Calculated properties

| formula | system | theory | remark | binding energy (positive if bound) relative to interstitial H 5.2 Å into the β-Ga2O3 (Fermi level at the CBM of β-Ga2O3) [eV] |
|---|---|---|---|---|
| C on O's site with added H near the interface of amorphous SiO2 on β-Ga2O3(-201) | 3.2 Å into the β-Ga2O3 from interface 1 | HSE06 | one site in one model; the passivant doesn't stay bonded at the defect; its depth differs with its charge; not checked against measurements | 0.41 |